Simulation summary

* zincblende aluminium phosphide (110) [F4̄3m, cubic], film thickness 9.7 Å: DFT (r2SCAN) average nearest-neighbor distance ⟨dNN⟩ 2.342 Å, slab thickness d between the centres of the outermost atoms 8.081 Å, shortest interatomic contact 2.313 Å
* LT-TiPtGe (110), film thickness 6.2 Å: DFT (LDA) average nearest-neighbor distance ⟨dNN⟩ 2.488 Å, slab thickness d between the centres of the outermost atoms 4.242 Å, shortest interatomic contact 2.447 Å
* mercuric sulfide (HgS) [P6₃mc, hexagonal], (101̄0) slab, film thickness 10.8 Å: DFT-PBEsol average nearest-neighbor distance ⟨dNN⟩ 2.441 Å, slab thickness d between the centres of the outermost atoms 10.65 Å, shortest interatomic contact 2.330 Å
* SnGe₃SSe₃ [R3m, rhombohedral], 2D form, 2-layer-thick film: rev-vdW-DF2 average nearest-neighbor distance ⟨dNN⟩ 2.644 Å, distance between the outermost atomic planes 27.17 Å, average interlayer spacing 14.62 Å
* TiCoCuAl (110) [P4mm, tetragonal], film thickness 9.9 Å: DFT-PBEsol average nearest-neighbor distance ⟨dNN⟩ 2.437 Å, slab thickness d between the centres of the outermost atoms 8.199 Å, shortest interatomic contact 2.326 Å
* VMoN₂ (101̄0) [P3̄m1, trigonal], film thickness 7.2 Å: DFT-PBEsol average nearest-neighbor distance ⟨dNN⟩ 2.013 Å, slab thickness d between the centres of the outermost atoms 6.050 Å, shortest interatomic contact 1.953 Å
* AgAu₂ (010) [Immm, orthorhombic], film thickness 10.2 Å: DFT-PBEsol average nearest-neighbor distance ⟨dNN⟩ 2.845 Å, slab thickness d between the centres of the outermost atoms 8.126 Å, shortest interatomic contact 2.833 Å
* W₂Mo (010) [Fmmm, orthorhombic], film thickness 6.7 Å: DFT-PBEsol average nearest-neighbor distance ⟨dNN⟩ 2.665 Å, slab thickness d between the centres of the outermost atoms 4.304 Å, shortest interatomic contact 2.664 Å
* Rb₄PdPtC₄ (010) [C2/m, monoclinic], film thickness 5.3 Å: DFT-PBEsol average nearest-neighbor distance ⟨dNN⟩ 2.059 Å, slab thickness d between the centres of the outermost atoms 3.404 Å, shortest interatomic contact 1.271 Å
* WC-type niobium mononitride (112̄0) [P6̄m2, hexagonal], film thickness 10.2 Å: DFT (LDA) average nearest-neighbor distance ⟨dNN⟩ 2.142 Å, slab thickness d between the centres of the outermost atoms 8.575 Å, shortest interatomic contact 2.034 Å
* rutile-type rhodium dioxide (110), film thickness 12.7 Å: DFT (r2SCAN) average nearest-neighbor distance ⟨dNN⟩ 1.939 Å, slab thickness d between the centres of the outermost atoms 11.99 Å, shortest interatomic contact 1.892 Å
* ScBS3 [I-4m2], (100) surface, 3.4 Å film: DFT-PBEsol average nearest-neighbor distance ⟨dNN⟩ 2.013 Å, slab thickness d between the centres of the outermost atoms 4.722 Å, shortest interatomic contact 1.735 Å
* InGaSbAs (112̄0) [R3m, rhombohedral], film thickness 8.8 Å: DFT-PBE average nearest-neighbor distance ⟨dNN⟩ 2.604 Å, slab thickness d between the centres of the outermost atoms 7.749 Å, shortest interatomic contact 2.503 Å
* AgCuAl₂ (010) [Cm, monoclinic], film thickness 5.9 Å: DFT-PBE average nearest-neighbor distance ⟨dNN⟩ 2.583 Å, slab thickness d between the centres of the outermost atoms 4.534 Å, shortest interatomic contact 2.499 Å
* cuprite (copper(I) oxide), (111) slab, film thickness 7.5 Å: DFT-PBE average nearest-neighbor distance ⟨dNN⟩ 1.859 Å, slab thickness d between the centres of the outermost atoms 6.243 Å, shortest interatomic contact 1.840 Å
* Cu₂TlTe₂ (101) [I4/mmm, tetragonal], film thickness 7.8 Å: DFT-PBE average nearest-neighbor distance ⟨dNN⟩ 2.680 Å, slab thickness d between the centres of the outermost atoms 7.121 Å, shortest interatomic contact 2.519 Å
* Li₂MgPb (0001) [P6₃/mmc, hexagonal], film thickness 17.3 Å: DFT-PBEsol average nearest-neighbor distance ⟨dNN⟩ 2.846 Å, slab thickness d between the centres of the outermost atoms 15.35 Å, shortest interatomic contact 2.779 Å
* CoZn [P-6m2], (11-20) surface, 6.4 Å film: DFT-PBEsol average nearest-neighbor distance ⟨dNN⟩ 2.376 Å, slab thickness d between the centres of the outermost atoms 5.343 Å, shortest interatomic contact 2.274 Å
* GaB₂As₃ (110) [Cmc2₁, orthorhombic], film thickness 10.7 Å: DFT-PBEsol average nearest-neighbor distance ⟨dNN⟩ 2.112 Å, slab thickness d between the centres of the outermost atoms 9.038 Å, shortest interatomic contact 1.996 Å
* AlBAsSb (112̄0) [R3m, rhombohedral], film thickness 7.8 Å: DFT-PBE average nearest-neighbor distance ⟨dNN⟩ 2.211 Å, slab thickness d between the centres of the outermost atoms 6.622 Å, shortest interatomic contact 2.031 Å
* zirconium orthosilicate (ZrSiO₄), film, in (001) orientation,, ca. 8 Å thick, outermost oxygen exchanged for sulfur: DFT-PBEsol average nearest-neighbor distance ⟨dNN⟩ 1.840 Å, distance between the outermost atomic planes 8.381 Å, distance from a substituted site to the nearest host atom in the film 2.107 Å
* SrCa₅ (100) [C2/m, monoclinic], film thickness 13.0 Å: DFT-PBE average nearest-neighbor distance ⟨dNN⟩ 3.865 Å, slab thickness d between the centres of the outermost atoms 10.04 Å, shortest interatomic contact 3.828 Å
* L12 MnPt₃ (111), film thickness 11.2 Å: DFT-PBEsol average nearest-neighbor distance ⟨dNN⟩ 2.706 Å, slab thickness d between the centres of the outermost atoms 8.977 Å, shortest interatomic contact 2.680 Å
* HfSn3Se8 [P-3m1], sheet, 3 layers: PBE+D3(BJ) average nearest-neighbor distance ⟨dNN⟩ 2.700 Å, distance between the outermost atomic planes 15.31 Å, average interlayer spacing 6.049 Å
* 3R-WS2 [R3m], sheet, 4 layers: PBE+D3(BJ) average nearest-neighbor distance ⟨dNN⟩ 2.409 Å, distance between the outermost atomic planes 21.34 Å, average interlayer spacing 6.062 Å
* Al₂InN₃ (101̄0) [P3̄m1, trigonal], film thickness 5.2 Å: DFT-PBE average nearest-neighbor distance ⟨dNN⟩ 1.900 Å, slab thickness d between the centres of the outermost atoms 3.793 Å, shortest interatomic contact 1.840 Å
* PbSi₃C₄ (112̄0) [P3m1, trigonal], film thickness 8.1 Å: DFT-PBEsol average nearest-neighbor distance ⟨dNN⟩ 1.852 Å, slab thickness d between the centres of the outermost atoms 8.427 Å, shortest interatomic contact 1.415 Å
* InGaN₂ (112̄0) [P3m1, trigonal], film thickness 10.0 Å: DFT (LDA) average nearest-neighbor distance ⟨dNN⟩ 1.941 Å, slab thickness d between the centres of the outermost atoms 8.655 Å, shortest interatomic contact 1.831 Å
* Fe₂CoNiB₂ (110) [Fmm2, orthorhombic], film thickness 3.5 Å: DFT (LDA) average nearest-neighbor distance ⟨dNN⟩ 1.950 Å, slab thickness d between the centres of the outermost atoms 2.444 Å, shortest interatomic contact 1.831 Å
* face-centered cubic aluminum (110), film thickness 8.5 Å: DFT-PBEsol average nearest-neighbor distance ⟨dNN⟩ 2.770 Å, slab thickness d between the centres of the outermost atoms 6.909 Å, shortest interatomic contact 2.764 Å
* Ge₂P₂Te [P3̄m1, trigonal], 2D form, 1-layer slab: PBE+D3(BJ) average nearest-neighbor distance ⟨dNN⟩ 2.427 Å, distance between the outermost atomic planes 7.710 Å, a 3.604 Å
* MoIrCuAl₆ (100) [I4mm, tetragonal], film thickness 8.0 Å: DFT (LDA) average nearest-neighbor distance ⟨dNN⟩ 2.466 Å, slab thickness d between the centres of the outermost atoms 6.226 Å, shortest interatomic contact 2.406 Å